Crystal; Space group; Method; Remark; Result
LaScCu2Ga2; P-3m1, trigonal; r²SCAN; -; "R(450 nm) 47 %; R(550 nm) 44 %; R(633 nm) 49 %; R(650 nm) 48 %"
CsVBr3; P63/mmc, hexagonal; r2SCAN+U+rVV10; -; "mean-field estimate of the ordering temperature 374 K; Curie–Weiss temperature -392 K"
Lu3Os4Si13; Pm-3n, cubic; r²SCAN; -; "dNN(Os–Si) 2.40 Å; nearest-neighbour Si–Si distance 2.40 Å; dNN(Lu–Os) 3.08 Å"
CaAgCoCl5; C2/c, monoclinic; r2SCAN+U+rVV10; -; "average Bader charge of Ag 0.65 e; average Bader charge of Ca 1.61 e; average Bader charge of Co 1.23 e; average Bader charge of Cl -0.70 e"
HfPtCu; Cmcm; r²SCAN; -; atomic volume 16.4 Å3/atom
LiPd2AgH2; Cmmm, orthorhombic; r²SCAN; -; "Vzz at the Li nucleus 0.11 ×10²¹ V/m²; ηQ(Li) 0.98; absolute value of the nuclear quadrupole coupling constant of lithium 0.106 MHz; highest nuclear quadrupole resonance frequency of lithium 0.061 MHz; Vzz at the Pd nucleus 8.73 ×10²¹ V/m²; ηQ(Pd) 0.09"
Ba2YO4; I4/mmm; r²SCAN; -; magnetic moment per atom 0.14 μB/atom
Al2CO; P-4m2, tetragonal; r2SCAN shifted to the HSE06 gap; -; "calculated absorption onset energy minus bandgap 0.96 eV; photon energy at which the direct absorption coefficient reaches 10 μm⁻¹ 4.84 eV; coefficient of direct absorption for 589 nm light 0.00 per μm; ideal solar cell efficiency for a 0.5 μm thick absorber with direct absorption only 3.9 %"
Mg2Ir6B; Fm-3m, cubic; r²SCAN; -; K0 253 GPa
Mg3Pd2Pt; P-3m1, trigonal; r²SCAN; -; atomic volume 15.6 Å3/atom
Ti6CP2; C2/m, monoclinic; r²SCAN; metallic, and in good metals electrons carry most of the heat; "K/μ 1.63; longitudinal sound velocity vL 7.95 km s⁻¹; transverse elastic wave velocity vt 4.62 km s⁻¹; average sound velocity 5.12 km s⁻¹; T_Debye 632 K; κph,min 1.6 W/m-K"
La2RhIrB2N2; P-4m2, tetragonal; r²SCAN; -; density of states at the Fermi level 0.19 per eV per atom
La3Pt8Bi; R3m, rhombohedral; r²SCAN; -; "plasma frequency 1.98 eV; square root of the mean-square Fermi velocity 2.55 ×10⁵ m/s; electrical resistivity times electron MFP 35.2 ×10⁻¹⁶ Ω m²; minimum unscreened plasma frequency 1.89 eV; maximum plasma energy ħω_p 2.02 eV; ρ0λ along the best axis 34.4 ×10⁻¹⁶ Ω m²"
CaFeRhAs2; I-4m2, tetragonal; r²SCAN; -; density of states at the Fermi level 0.69 per eV per atom
ScPd4Au; Cmmm, orthorhombic; r²SCAN; -; K0 163 GPa
Ruddlesden-Popper Sr3Cr2O7; -; r2SCAN+U; -; maximum sphere-projected spin moment 1.65 μ_B
V6GeP; Pm-3, cubic; r²SCAN; -; "Vzz at the V nucleus -0.97 ×10²¹ V/m²; ηQ(V) 0.83; absolute value of the nuclear quadrupole coupling constant of vanadium 1.22 MHz; highest nuclear quadrupole resonance frequency of vanadium 0.241 MHz; Vzz at the Ge nucleus 0.00 ×10²¹ V/m²; Vzz at the P nucleus 0.00 ×10²¹ V/m²"
Nb4Co2N; Fd-3m, cubic; r²SCAN; -; "d ln μ/d ln V of the magnetic moment μ 1.20; bulk modulus B 230 GPa"
YSe2; P21/c, monoclinic; r²SCAN; -; "nearest-neighbour Se–Se distance 2.49 Å; dNN(Y–Se) 2.92 Å"
Co2PdPt9; P4/mmm, tetragonal; r²SCAN; -; "magnitude of the Co spin magnetic moment with spin-orbit coupling 2.29 μ_B; magnitude of the Pt spin magnetic moment with spin-orbit coupling 0.21 μ_B; spin contribution to the total magnetic moment with SOC 6.35 μB per formula unit"
SrCaMnSe3; Cmcm, orthorhombic; r2SCAN+rVV10; elastically unstable; "C11 92.8 GPa; C12 30.9 GPa; C13 19.4 GPa; C22 68.9 GPa; C23 17.0 GPa; C33 55.6 GPa"
LaNiAu2; Cmcm, orthorhombic; r²SCAN; -; "average atomic basin volume of lanthanum from Bader analysis 20.3 Å^3; average atomic basin volume of nickel from Bader analysis 13.1 Å^3; average atomic basin volume of gold from Bader analysis 22.7 Å^3"
K2SiO2(OH)2·5H2O; P21, monoclinic; HSE; -; "calculated lowest direct bandgap 6.64 eV; calculated band gap in the presence of spin-orbit coupling 6.50 eV"
C2H6KN4O4P; Fdd2, orthorhombic; r2SCAN+rVV10; -; "band gap pressure coefficient -24.8 meV/GPa; calculated band-gap deformation potential dE_g/d ln V 0.79 eV; calculated logarithmic volume derivative of the minimum direct bandgap 0.46 eV; bulk modulus B 31.8 GPa"